Formula & Space group & Case & Theory & Remark & Lowest zone-center optical phonon frequency (negative if imaginary) [1/cm] \\
\hline
hexagonal ordered NaAgSe0.5Te0.5 & P-6m2 & - & PBEsol & - & -40.73 \\
cubic ZnNi2Ga & Fm-3m & - & MACE-MPA-0 (machine-learned potential) & - & 154.2 \\
triclinic NaInP2Se3S3 & P1 & - & PET-OMat-S+D3(BJ) (machine-learned potential) & - & 35.00 \\
orthorhombic Ag2In & Cmcm & (001) plane strained biaxially by +0.75% & PBEsol & doubtful: the k-mesh, or the interpolation on it, may be too coarse & 66.27 \\